Simulation summary

Crystal	System	Theory	Remark	Result
amorphous InGaZnO4 of low density (5.24 g/cm³)	Ga atom (bonded to 4 O; 2.92 Å from the defect) at interstitial H (charge -1; as H on metal; nearest metals Ga at 1.6 Å, In at 2.7 Å, Ga at 2.7 Å, Ga at 2.9 Å and Zn at 2.9 Å)	LAK on r²SCAN geometries	such values missed their lab check; a learned potential made the glass; usually not the lowest form at this charge	C_Q(⁷¹Ga) 20.5 MHz
standard-density a-SiO2 network prepared by the bond-switch technique	one CO2 molecule, closest guest–host pair C···O at 2.44 Å, in one cell's bottleneck, bounded by a ring of 8 Si plus 8 O and centred 2.11 Å from the nearest atom of the glass without the guest	rev-vdW-DF2 on r²SCAN+rVV10 geometries	not checked against measurements; the glass is a bond-switching model	permeation activation energy E_P (maximum along the most favorable pathway through the glass, measured from the free gas) 0.90 eV; migration barrier from the lowest-energy site to the highest saddle point on the most favorable path through the glass 1.27 eV